Be$_8$Si$_3$ (space group No. 72) was studied in DFT-r2SCAN, where its theoretical density equals 2.37 g/cm³, its energy above the lowest-energy combination of other phases equals 370 meV per atom, its cohesive energy E$_c$ equals 3.67 eV per atom and its density of states at the Fermi energy equals 0.28 per eV per atom.